We ran DFT-HSE06 on ZnAl$_2$O$_4$ spinel (space group Fd-3m, cubic) (+4.5% shear, axes [001] and [110]) and found that its CBM effective mass is 0.37 m_e.